We ran r2SCAN+rVV10 on the etch step (*CH2)SiF(CH3)2 + HF(g) + H2O(g) → *CH3 + H2O(g) + SiF2(CH3)2(g) (HF breaking the last Si-C back bond, with H2O as the proton's relay) on low-cristobalite SiO2(101) carrying 4.9 single silanol (≡Si–OH) sites per nm² (1.63 nm² cell) (remark: charges from the smooth valence density) and found that its QTAIM charge of the reacting C atom in the transition state is -1.33 e, its QTAIM charge of the reacting Si atom in the transition state is 2.95 e, its QTAIM charge of the reacting F atom in the transition state is -0.88 e and its QTAIM charge of the reacting O atom in the transition state is -1.26 e.